- melt-quenched amorphous InGaZnO₄ (quench rate 3 K/ps), O atom (bonded to 1 In, 1 Ga and 1 Zn; to 2 In, 1 Ga and 1 Zn without the defect; 3.99 Å from the defect) at interstitial H (charge -1; as a hydroxyl; nearest metals Zn at 2.3 Å, Zn at 2.5 Å, In at 2.6 Å, In at 2.6 Å and Ga at 3.0 Å): DFT (r2SCAN) (remark: such values missed their lab check; a learned potential made the glass; it may ionize in a larger cell; metals trap two of the electrons, and in HSE06 such forms are almost never as stable as charge +1) ¹⁷O quadrupolar coupling constant C_Q 5.54 MHz, quadrupolar asymmetry 0.40
- C at the asymmetric 33.6° grain boundary (-2 -13 5)/(-3 -3 2) (Σ33) in bcc Mo, lowest arrangement found, 2.86 solute atoms per nm²: RPBE (remark: not checked against measurements; a lower structure may exist) E_seg relative to the most stable site in bulk Mo, averaged per solute atom (negative if bound) -2.13 eV
- the gas-phase dissociative electron attachment e⁻ + SiFBr2 → SiBr2 + F⁻: B2GP-PLYP-D3(BJ)//ωB97X-D3(BJ) (remark: not checked against measurements) 0 K thermochemical threshold energy 1.29 eV
- single Ru adatom on Cu(111) with Ga in a quarter of its top layer: DFT-PBEsol (remark: not checked against measurements; the added element's arrangement is assumed) hopping barrier along the easiest diffusion direction 0.113 eV, adatom–surface atom exchange barrier, Eex 0.606 eV